Calculated properties

When thermal ALD of Ir on Ir(100) using CpIr(C2H4)2 and NH<sub>3</sub> (doses: 10 Pa for 2 s then 100 Pa for 10 s, with 5 s purges) is calculated with a mean-field microkinetic model on rev-vdW-DF2 (worse than guessing on published processes) (remark: this model missed its lab check; the model has no sink for the precursor's carbon, so any that stays limits growth; self-limited growth), the net growth per cycle (GPC) of Ir at 400 °C is 0.62 atoms/nm².